1. tetragonal Cu2CrSe4 [I-42m], sheet, number of layers: 1: r²SCAN+rVV10 average distance from each atom to its closest neighbor 2.288 Å, distance between the outermost atomic planes 2.776 Å, lattice parameter along the a axis 5.379 Å
2. trigonal Ti3TaAl2C2 [P3m1], B on the C site (next to 6 Ti), with 25% boron: r2SCAN lattice parameter along the a axis 3.074 Å, c 13.86 Å, ⟨d⟩ from the doped site to its 6 NNs 2.162 Å, change in average atomic volume 1.819 %
3. B2 ScZn, (110)-oriented surface, d_slab = 9.3 Å: LDA work function 3.30 eV
4. tetragonal FeGe2 [I4/mcm], Mn on the Fe site, site fraction 1/8: r²SCAN+rVV10 (remark: doubtful: it includes the strain energy of another functional's geometry) substitution energy E_sub -0.24 eV
5. rutile SnO2: HSE12 calculated E_gap 3.44 eV [expt.: band gap 3.6 eV (n-type)]
6. cubic ScHfRuCo [F-43m], Rh on the Co site, site fraction 1/8: r²SCAN+rVV10 near-E_F spin polarization 23.36 %, largest local spin magnetic moment μ_spin 1.087 μB
7. triclinic TaNb3Mo [P-1], vanadium on the Ta site, site fraction 1/6: r2SCAN substitution energy E_sub 0.27 eV
8. orthorhombic CoNiSi [Pnma]: r2SCAN density of states within about 0.4 eV of the Fermi energy 0.768 states/eV per atom
9. cubic TaRuCoZn [F-43m], neutral vacant Ru site, supercell size: 32 atoms, reference: pure elements: BLYP (remark: doubtful: it includes the strain energy of another functional's geometry) ΔE_f 0.65 eV
10. Al6P5Sb [P3m1], Se substituting for P (site 5 of 5), 1 in 15: rMS-RPBEl calculated max. energy gap near E_F 0.215 eV, calculated HOMO-LUMO energy gap ΔE_HL 0.000 eV
11. SnGeSb4Te8, Bi on the Te site (site 1 of 4) in a sheet, site fraction 1/16: r2SCAN work function 4.91 eV
12. tetragonal Cs2MoCl4Br2 [I4/mmm]: r²SCAN+D3(BJ)-ATM largest local spin magnetic moment μ_spin 1.500 μB
13. monoclinic Y6Ru8BiSb [P2/m]: PET-OMat-S (machine-learned potential) bulk modulus K 124 GPa
14. monoclinic SnGe4O9 [C2], neutral Ge self-interstitial, 28-atom simulation cell: PBE0 calculated HOMO-LUMO energy gap ΔE_HL 2.080 eV
15. monoclinic Ir3Rh5Sn4 [Pm]: r2SCAN mean interatomic distance between rhodium and its 13 nearest neighbouring atoms 2.876 Å, mean interatomic distance between iridium and its 13 nearest neighbouring atoms 2.876 Å
16. orthorhombic Fr2TlTaO4 [Imm2], neutral Tl on the Ta site, 32-atom simulation cell: r²SCAN+D3(BJ)-ATM net spin magnetization integrated over the cell 2 μB, largest local spin magnetic moment μ_spin 0.449 μB
17. monoclinic TiTa2Nb6 [C2/m]: r2SCAN density of states within about 0.4 eV of the Fermi energy 1.340 states/eV per atom
18. hexagonal VAu3 [P63/mmc], (0001)-oriented surface, d_slab = 4.6 Å: r2SCAN (remark: not the ground state) net magnetic moment μ 0.81 μ_B/atom
19. tetragonal SrCa3Au4 [P4/mmm], neutral H interstitial defect, 32-atom simulation cell: vdW-DF2 density of states within about 0.4 eV of the Fermi energy 0.591 states/eV per atom
20. tetragonal MnPt4Ni5 [P4/m], (101)-oriented surface, d_slab = 9.2 Å: SevenNet-l3i5 (machine-learned potential) E_surf 2.24 J m-2
21. HfSHBr, Nb on the Hf site in a sheet, site fraction 1/9: r2SCAN substitution energy E_sub 2.94 eV
22. In4P2AsSb [Cm], Se substituting for As (site 2 of 2), 1 in 4: r2SCAN (remark: doubtful) substitution energy E_sub 0.03 eV
23. monoclinic CaPd4Au8 [C2/m], neutral vacant Au site (10-fold site), supercell size: 26 atoms, reference: pure elements: PBEsol ΔE_f 1.14 eV
24. ZrTe, neutral vacant Te site in a sheet, 36-atom simulation cell: HSE12s (remark: doubtful) ionization potential 3.90 eV